DFT results

Compound, Symmetry, System, Functional, Density of states within about 0.2 eV of the Fermi energy [states/eV per atom]
ZrTiC2, P-3m1, on the lattice of ZrTiN2, r2SCAN+D3(BJ), 0.144